Simulation summary

crystal	space group	theory	volume [Å³/atom]
Cu2HgSiS4	I-42m	HSE06 hybrid DFT	20